HSE06 hybrid DFT run on Cs2RhBr4F2 [I4/mmm] finished: highest Rh on-site moment magnitude within atom-centered spheres = 0.63 μB
HSE06 hybrid DFT run on Cs2DyNp3O12 [R-3m] (remark: 4f moments left out) finished: highest Np on-site moment magnitude within atom-centered spheres = 0.64 μB
HSE06 hybrid DFT run on monoclinic Ba3MgMo2O9 [C2, monoclinic] finished: highest Mo on-site moment magnitude within atom-centered spheres = 0.46 μB
HSE06 hybrid DFT run on tetragonal GeMoO4 [I41md, tetragonal] finished: highest Mo on-site moment magnitude within atom-centered spheres = 1.09 μB